DFT results

Q: What does SevenNet-l3i5 (machine-learned potential) give for tetragonal TaNbNi in #129?
A: The enthalpy of formation is -0.18 eV atom⁻¹.